Calculated properties

* substitutional nitrogen on the silicon site in the vicinity of the polar-face 4H-SiC/SiO2 interface, 0.6 Å into the 4H-SiC from interface 2, the C face, (000-1), of 4H-SiC against SiO2, at a site bonded to 4 C: TASK (remark: one site in one model; includes a wider rearrangement of the stack; its depth differs with its charge; the same calculation in HSE06 missed its lab check) effective correlation energy U_eff at charge state +2 0.37 eV, effective correlation energy U_eff at charge state +1 3.02 eV